* AsNi2PYb (Fmm2): DFT-LDA (remark: doubtful: it includes the strain energy of another functional's geometry) enthalpy of mixing ΔH_mix from the I4/mmm end members YbNi2P2 and YbNi2As2 8.640 meV atom⁻¹